Computed values

crystal, method, remark, electron effective mass in the heaviest direction [m₀]
α-HfNI, "a calculation of effective masses (r²SCAN on HSE06+D3's structure, without spin-orbit coupling)", or more, 50